{"compound": "Hf2ZrTiSe8", "space_group": "C2/m", "method": "BEEF-vdW", "remark": "doubtful: it includes the strain energy of another functional's geometry", "alloy formation enthalpy from the R-3m parent compounds Hf3TiSe8 and Zr3TiSe8 [meV/atom]": 0.298}